DFT results

gallium mononitride, Hg_{Ga}, charge +1, spin 1, about Cs symmetry, nucleus: Ga with 4 N at 1.93 to 1.95 Å, 1.95 Å from the atom with the most spin, mean of 3 alike by HSE06 hybrid DFT (remark: the isotropic part lacks core polarization) => ⁶⁹Ga principal hyperfine coupling constant (smallest in magnitude) -40.1 MHz, intermediate-magnitude principal value of the ⁶⁹Ga hyperfine tensor -41.4 MHz, largest-magnitude principal value of the ⁶⁹Ga hyperfine tensor -42.0 MHz
beta-Ga2O3 (space group C2/m), Li on Ga's site next to N on O's site, charge +2, spin 1/2, on the Ga site with 4 O at a mean 1.84 Å and the O site with 3 Ga at a mean 1.87 Å, about C1 symmetry, nucleus: Ga with 4 O at 1.83 to 1.88 Å, 5.49 Å from the atom with the most spin by HSE06 hybrid DFT (remark: the isotropic part lacks core polarization) => ⁶⁹Ga principal hyperfine coupling constant (smallest in magnitude) 5.25 MHz, intermediate-magnitude principal value of the ⁶⁹Ga hyperfine tensor 5.29 MHz, largest-magnitude principal value of the ⁶⁹Ga hyperfine tensor 6.78 MHz
gallium monoarsenide, W_{i}, charge +2, spin 1, about C3v symmetry, nucleus: Ga with 4 As at 2.40 to 2.55 Å and 1 W at 2.56 Å, 2.56 Å from the atom with the most spin by HSE06 hybrid DFT (remark: the isotropic part lacks core polarization) => ⁶⁹Ga principal hyperfine coupling constant (smallest in magnitude) -54.3 MHz, intermediate-magnitude principal value of the ⁶⁹Ga hyperfine tensor -54.3 MHz, largest-magnitude principal value of the ⁶⁹Ga hyperfine tensor -55.3 MHz
ordered Hf0.5Zr0.5O2 (space group Pc), Ga_{Hf}-Ga_{Hf} complex, polar orthorhombic phase, Hf and Zr in alternate (001) planes, charge -1, spin 1/2, about C1 symmetry, nucleus: Ga with 6 O at 1.90 to 2.16 Å, part of the defect, 1.9 Å from the atom with the most spin by HSE06 hybrid DFT (remark: this charge is never the stable one; the isotropic part lacks core polarization) => ⁶⁹Ga principal hyperfine coupling constant (smallest in magnitude) -112 MHz, intermediate-magnitude principal value of the ⁶⁹Ga hyperfine tensor -114 MHz, largest-magnitude principal value of the ⁶⁹Ga hyperfine tensor -116 MHz
gallium monophosphide, V_{Ga}-H_{i} complex, charge -1, spin 1/2, about Cs symmetry, nucleus: Ga with 4 P at 2.34 to 2.39 Å, 5.83 Å from the atom with the most spin, mean of 2 alike by HSE06 hybrid DFT (remark: the isotropic part lacks core polarization) => ⁶⁹Ga principal hyperfine coupling constant (smallest in magnitude) 27.4 MHz, intermediate-magnitude principal value of the ⁶⁹Ga hyperfine tensor 27.9 MHz, largest-magnitude principal value of the ⁶⁹Ga hyperfine tensor 40.7 MHz
aluminium nitride, Ga_{Al}-H_{i} complex, charge 0, spin 1/2, about Cs symmetry, nucleus: Ga with 4 N at 1.94 to 1.95 Å, part of the defect, 2.46 Å from the atom with the most spin by HSE06 hybrid DFT (remark: this charge is never the stable one; the isotropic part lacks core polarization) => ⁶⁹Ga principal hyperfine coupling constant (smallest in magnitude) 16.4 MHz, intermediate-magnitude principal value of the ⁶⁹Ga hyperfine tensor 17.6 MHz, largest-magnitude principal value of the ⁶⁹Ga hyperfine tensor 21.1 MHz
indium gallium zinc oxide (space group P2/m), Ir_{Ga}, Ga and Zn ordered in rows, charge 0, spin 1, about Cs symmetry, nucleus: Ga with 5 O at 1.86 to 2.21 Å, 3.39 Å from the atom with the most spin, mean of 2 alike by HSE06 hybrid DFT (remark: the isotropic part lacks core polarization) => ⁶⁹Ga principal hyperfine coupling constant (smallest in magnitude) 46.2 MHz, intermediate-magnitude principal value of the ⁶⁹Ga hyperfine tensor 47.6 MHz, largest-magnitude principal value of the ⁶⁹Ga hyperfine tensor 54.4 MHz